When Ca2Hf3O8 in C2/m is calculated with r2SCAN meta-GGA, the length of lattice vector a is 11.30 angstrom, the b lattice parameter is 6.450 angstrom, the c is 5.379 angstrom, the density ρ is 6.747 g/cm³, the mean nearest-neighbour distance is 2.105 angstrom and the interaxial angle β in the conventional cell is 111.0 degrees. When Ca<sub>2</sub>PtGaO<sub>6</sub> in R-3 (12 GPa) is calculated with DFT-LDA, the density of states N(E) averaged over approximately E<sub>F</sub> ± 0.2 eV is 0.483 states/eV per atom. When HfScTa<sub>2</sub>Ga<sub>2</sub> in Imma is calculated with GGA-PBEsol (remark: doubtful), the enthalpy of mixing ΔH<sub>mix</sub> from the P4/nmm end members ScTaGa and HfTaGa is 17.08 meV/atom. We ran EAM (force field) on TiFeNiAl in F-43m and found that its G<sub>VRH</sub> is 32.68 GPa, its modulus of elasticity (Hill average) is 89.42 GPa, its stiffness matrix element C11 is 125.7 GPa, its stiffness matrix element C12 is 106.5 GPa, its stiffness matrix element C44 is 69.41 GPa and its Voigt-Reuss-Hill Poisson ratio ν<sub>VRH</sub> is 0.368. When Ta<sub>2</sub>Nb<sub>2</sub>CN in Imm2 is calculated with GGA-PBEsol (remark: doubtful), the electron-phonon resistivity at 300 K is 101 μΩ cm. We ran PET-OMat-S (machine-learned potential) on ordered AlP<sub>0.75</sub>As<sub>0.25</sub> in I-42m (+2.4% uniaxial strain parallel to [001]) and found that its direction-averaged lattice contribution to the thermal conductivity at 300 K is 40.11 W/(m K), its κ<sub>L</sub> (⊥ c, 300 K) is 40.82 W/(m K), its c-axis phonon thermal conductivity κ<sub>ph</sub> at T = 300 K is 38.69 W/(m K) and its direction-averaged lattice contribution to the thermal conductivity at 300 K with every element isotopically pure is 40.11 W/(m K). When Ti<sub>2</sub>FeB<sub>6</sub> in R-3m is calculated with GGA-PBEsol, the polycrystalline transverse sound velocity is 6.392 km s⁻¹ and the Debye temperature derived from elastic moduli is 1044 K. We ran MACE-MPA-0 (machine-learned potential) on Gd2S3-type scandium(III) oxide and found that its formation energy is -3.5 eV atom⁻¹. Experimentally, Sc2O3 (Ia-3) has a formation enthalpy of -455.4 kcal/mol (298 K). We ran PET-OMat-S (machine-learned potential) on B<sub>4</sub>PAs<sub>2</sub>Sb in Pmm2 ((100) in-plane biaxial strain of +1%, no out-of-plane cell relaxation) and found that its strain-induced change in total energy is 2.839 meV/atom and its half-trace of the in-plane stress tensor (compression negative) is 3.110 GPa. When CdInGaTe<sub>2</sub>S<sub>2</sub> in P1 is calculated with r2SCAN meta-GGA, the conduction-band effective mass is 0.17 m_0. When ScRhZn<sub>4</sub> in F-43m (-1.2% uniaxial strain parallel to [001]) is calculated with GGA-PBEsol (remark: without LO-TO splitting), the highest optical phonon frequency at Γ is 353 1/cm. We ran WC on cubic perovskite BaMoO<sub>3</sub> in Pm-3m (+0.5% uniaxial strain parallel to [001]) and found that its density of states N(E) averaged over approximately E<sub>F</sub> ± 0.2 eV is 0.370 states/eV per atom, its strain-induced change in total energy is 0.212 meV/atom and its uniaxial stress σ (positive in tension) is 1.176 GPa. When Cu<sub>4</sub>Hg<sub>2</sub>SiGeS<sub>8</sub> in Pm (-0.5% uniaxial strain parallel to [100]) is calculated with HSE06 hybrid DFT, the length of lattice vector a is 6.283 angstrom, the b lattice parameter is 7.691 angstrom, the c is 6.566 angstrom, the density ρ is 5.299 g/cm³, the mean nearest-neighbour distance is 2.264 angstrom and the minimum distance from Hg to its nearest neighbors is 2.542 angstrom. When Ge2SiN4 in Imma (-1.5% biaxial strain in the (001) plane) is calculated with r2SCAN meta-GGA, the lowest ω<sub>opt</sub>(Γ) (< 0 if imaginary) is 177.7 1/cm, the direction-averaged lattice contribution to the thermal conductivity at 300 K is 65.64 W/(m K) and the direction-averaged lattice contribution to the thermal conductivity at 300 K with every element isotopically pure is 70.78 W/(m K). We ran r2SCAN meta-GGA on Ti<sub>2</sub>WCu in P4/mmm and found that its formation energy is -0.1 eV atom⁻¹. When MgHfPd2 in Fm-3m (+3% biaxial strain in the (111) plane) is calculated with HSE12+SOC, the computed energy band gap is 0.0 eV. When In<sub>6</sub>N<sub>2</sub>P<sub>2</sub>SbAs in P1 is calculated with HSE06 hybrid DFT, the computed energy band gap is 0.0 eV. When ordered Ge<sub>0.5</sub>Si<sub>0.5</sub>O<sub>2</sub> in Cmmm ((001) in-plane biaxial strain of -3%, no out-of-plane cell relaxation) is calculated with GGA-PBEsol, the strain-induced change in total energy is 30.20 meV/atom and the half-trace of the in-plane stress tensor (compression negative) is -20.18 GPa. We ran GGA-PBEsol on Au in Fm-3m (+3% uniaxial strain along [001]) and found that its basal-plane ρ<sub>e</sub>-ph at 300 K is 2.439 μΩ cm, its phonon resistivity ρ<sub>ph</sub> parallel to c at T = 300 K is 2.515 μΩ cm, its total EPC strength λ is 0.173 and its conduction-electron mean free path at 300 K is 35.41 nm. When unstrained Au (Fm-3m) is measured, the resistivity is 2.3 μΩ cm (298 K), the resistivity is 2.2 μΩ cm (bulk value) and the electron–phonon coupling constant is 0.13 (femtosecond pump-probe reflectivity). When boron iodide in P6<sub>3</sub>/m is calculated with rVV10, the lowest ω<sub>opt</sub>(Γ) (< 0 if imaginary) is 29.79 1/cm. We ran PBEsol on HSE06 bands+SOC on LiAuH2 in R-3m (remark: doubtful) and found that its directionally averaged hole mobility at 300 K is 598.7 cm² V⁻¹ s⁻¹, its basal-plane hole mobility at 300 K is 831.1 cm² V⁻¹ s⁻¹ and its μ<sub>p</sub> (⊥ stress, avg., 300 K) is 831.1 cm² V⁻¹ s⁻¹. When Mg<sub>2</sub>ZnCdPt<sub>2</sub>O<sub>8</sub> in Imm2 (+1% [010] uniaxial strain, lateral dimensions fixed) is calculated with r2SCAN meta-GGA (remark: without LO-TO splitting), the highest optical phonon frequency at Γ is 675 1/cm. We ran rSCAN on ordered MoSn<sub>1.5</sub>Ge<sub>0.5</sub> in Fmm2 (with the lattice vectors of Mo<sub>2</sub>Sn<sub>3</sub>Pb) and found that its computed energy band gap is 0.0 eV. We ran r2SCAN meta-GGA on K<sub>2</sub>AlO<sub>2</sub>F in P-3m1 and found that its volume per atom is 13 Å³ per atom. We ran GGA-PBEsol on GaAl<sub>3</sub>SbAs<sub>3</sub> in Pmm2 (remark: doubtful) and found that its average high-frequency dielectric constant is 11.27 and its long-wavelength refractive index n<sub>∞</sub> averaged over polarisation directions is 3.357. We ran r2SCAN+rVV10 on Cd<sub>3</sub>Hg<sub>3</sub>Se<sub>2</sub>TeS<sub>3</sub> in Cm and found that its enthalpy of mixing ΔH<sub>mix</sub> from the Cm end members Cd<sub>3</sub>Hg<sub>3</sub>Se<sub>2</sub>Te<sub>4</sub> and Cd<sub>3</sub>Hg<sub>3</sub>Se<sub>2</sub>S<sub>4</sub> is 17.37 meV/atom. We ran HSE12s on NbVN<sub>2</sub> in Imm2 (-1.2% uniaxial strain parallel to [001]) and found that its density of states N(E) averaged over approximately E<sub>F</sub> ± 0.2 eV is 0.046 states/eV per atom. When KCoTe<sub>2</sub> in R3m is calculated with HSE06 hybrid DFT, the computed energy band gap is 0.7 eV. We ran HSE06 hybrid DFT on Rb2MgCdF6 in Fm-3m (+1.5% biaxial strain in the (001) plane) and found that its computed energy band gap is 7.3 eV. We ran r2SCAN+D3(BJ)-ATM on lithium calcium borate in P-1 and found that its conduction-band effective mass is 0.57 m_0. We ran HSE06 hybrid DFT on BeZn<sub>2</sub>Te<sub>3</sub> in Imm2 and found that its computed energy band gap is 2.8 eV. We ran PBEsol+DMFT on Fe<sub>6</sub>Co<sub>2</sub>NiSi<sub>3</sub> in Imm2 and found that its largest persistent d-electron local moment in the paramagnet is 2.414 Bohr magnetons and its largest instantaneous d-shell magnetic moment is 2.656 Bohr magnetons.